DFT results

crystal; space group; system; theory; result
BaCa2Sn; Cmcm; (001) surface, 9.0 Å film; HSE03+SOC; D(E) averaged from about 0.2 eV below to about 0.2 eV above EF 1.028 states/eV per atom
Zr2Al4C5; R-3m, rhombohedral; -; r2SCAN+D3(BJ)-ATM; D(E) averaged from about 0.4 eV below to about 0.4 eV above EF 0.150 states/eV per atom